First-principles data

Mg3NiGa3 in C2/m, (001) surface, no spin by r2SCAN meta-GGA => E_vac − E_F 4.05 eV
hexagonal Pd₂Al₅ in P6₃/mmc by r2SCAN meta-GGA => area-weighted mean surface energy from the Wulff construction 1.061 J m-2, fractional area of the dominant set of symmetry-equivalent faces on the Wulff polyhedron 44 %, equilibrium morphology flatness 1, Wulff shape elongation 1.09, ECS sphericity 0.98, E_f of a 5 nm nanoparticle -0.383 eV atom⁻¹
monoclinic Sc₃Zr₂ in C2/m by r2SCAN meta-GGA => bulk modulus B 67 GPa
rhombohedral Sr₃In(BO₃)₃ in R3̄ by HSE06 hybrid DFT => total magnetic moment per atom 0.00 Bohr magnetons per atom
orthorhombic YTi₂O₅ in Pmn2₁ by r²SCAN+U => bulk modulus B 103 GPa
Li2ZnSnSe4 in Pc by r2SCAN meta-GGA => formation energy from the elements -0.95 eV atom⁻¹
(101̄1) hexagonal CaGa₅ surface in P6/mmm by r²SCAN+rVV10 => surface energy σ 0.59 J m-2
triclinic Bi₂₄NbAs₇S₄₈ in P1 by r²SCAN+rVV10 => bulk modulus B 27 GPa
(100) cubic Co₂FePb surface in Fm3̄m by r2SCAN meta-GGA => surface energy σ 0.65 J m-2
trigonal Hg₂CdTe₂Se in P3m1 by HSE06 hybrid DFT => theoretical band-gap energy 0.17 eV
hexagonal PuNiGa in P6̄2m by r2SCAN meta-GGA => formation energy from the elements -0.51 eV atom⁻¹
tetragonal ScPt₈ in I4/mmm by r2SCAN meta-GGA => bulk modulus B 246 GPa
(301) tetragonal Mo₂MnB₂ surface in P4/mbm by r2SCAN meta-GGA => E_vac − E_F 4.39 eV
tetragonal CuGa₂AsS₂ in I4̄m2 by HSE06 hybrid DFT => theoretical band-gap energy 1.16 eV
Ca8Mo15SbO32 in C2 by r²SCAN+U => maximum on-site magnetic moment 1.77 μ_B, magnetisation μ_0M 0.05 T, energy of the lowest non-ferromagnetic order relative to the ferromagnetic state -72 meV per magnetic atom
rhombohedral Pb₃₁GeSe₃₂ in R3m by r²SCAN+rVV10 => total magnetic moment per atom 0.00 Bohr magnetons per atom
Ge4Te3Se in P-1 by HSE06 hybrid DFT => theoretical minimum direct energy gap 0.92 eV
CsDyCdSe3 in Cmcm, (010) surface by r²SCAN+rVV10 (remark: 4f levels left out) => IP 3.13 eV
hexagonal Sc₁₀As₃Se₃ in P6̄2m by r2SCAN meta-GGA => bulk modulus B 91 GPa
monoclinic Cu₂CdSiSe₃S in Cm by the study of doping limits (r²SCAN, against HSE06's band edges) => n-type dopability limit below the conduction-band minimum (CBM) 0.77 eV, VBM-referenced Fermi energy at the hole-doping limit 0.13 eV, max(n-type doping limit below CBM, p-type doping limit above VBM) 0.77 eV
rhombohedral PtSi₆₄ in R3̄m by r2SCAN meta-GGA => D_calc 2.54 g cm⁻³, energy relative to competing phases 38 meV atom⁻¹, cohesion energy 4.67 eV atom⁻¹
Al2Hf5N3 in R-3m by r²SCAN+rVV10 => total magnetic moment per atom 0.00 Bohr magnetons per atom
(100) tetragonal MgCdSn₂As₄ surface in I4̄ by r2SCAN meta-GGA (remark: on (100), C next to Mg, H to As and Mg) => CH₄ dissociation barrier relative to the adsorbed molecule at the r2SCAN level 1.78 eV, r2SCAN CH₄(g) dissociative chemisorption barrier 1.652 eV, r2SCAN saddle-point energy for CH₄ dissociation 1.65 eV
Sr16IrV7O32 in P4/mmm by r²SCAN+U => average volume per atom 13.2 A^3/atom
(100) cubic TiV₂O₄ surface in Fd3̄m by r²SCAN+rVV10 (remark: about 1.1 eV more on a face of like energy) => semi-local DFT electron affinity (EA) 2.56 eV, ionisation potential from a semi-local functional 3.37 eV
tetragonal Ta₅Ga₃ in I4/mcm by r2SCAN meta-GGA => Wulff shape elongation 1.03, equilibrium morphology flatness 1, fractional area of the dominant set of symmetry-equivalent faces on the Wulff polyhedron 36.9 %, area-weighted mean surface energy from the Wulff construction 2.46 J m-2, E_f of a 5 nm nanoparticle -0.008 eV atom⁻¹, ECS sphericity 0.97
(010) monoclinic Fe₂CoAl₈ surface in C2/m by r2SCAN meta-GGA => E_vac − E_F 4.54 eV
CuAu-ordered Ga₂AsP by r2SCAN meta-GGA => ε_∞ (r2SCAN) 10.33
trigonal Mg₄V₂O₉ in P3̄c1 by r2SCAN meta-GGA => total magnetic moment per atom 0.00 Bohr magnetons per atom
double perovskite Pb₂MgTeO₆ in Fm3̄m by r²SCAN with spin-orbit coupling => proportion of Rashba-type spin texture at the CB edge calculated with r²SCAN 0.00 %, ΔE_valley (VBM, r2SCAN) 0.000 meV
trigonal Ca₂GdO₃ in P3̄m1, Ni interstitial defect by r2SCAN meta-GGA (remark: with one O atom pushed out of its site) => volume change on inserting one Ni atom 32.8 Å³
monoclinic NaCu₁₁(PO₄)₄ in Cm, spin-unpolarized by r²SCANh => theoretical band-gap energy 1.77 eV